Computed values

Cr on β-Ga2O3(100) was studied in r²SCAN, where its interface energy equals 1.67 J m-2.